Formula & Case & Theory & Remark & log10 of the Ru(0001)/HfO$_{2}$ uptake rate ratio at 150 °C & log10 of the Ru(0001)/HfO$_{2}$ uptake rate ratio at 250 °C \\
\hline
pristine Ru(0001) compared to a-HfO$_{2}$ with a surface OH density of 6.7 per nm² & initial uptake of HfCl4 after the inhibitor benzaldehyde (100 Pa; a layer with a one-molecule gap in each cell wherever it stays), 10 Pa precursor partial pressure & transition-state theory on optB88-vdW//r2SCAN+rVV10 (no better than guessing on published processes) & r2SCAN+rVV10 missed its lab check on sticking probabilities; first steps on ideal surfaces, not a film's selectivity; one patch of a glass that a learned potential made; this approach missed its lab check on selectivity; uptake on HfO2 may be too high; uptake on Ru(0001) may be too high & 0.0 & -0.9 \\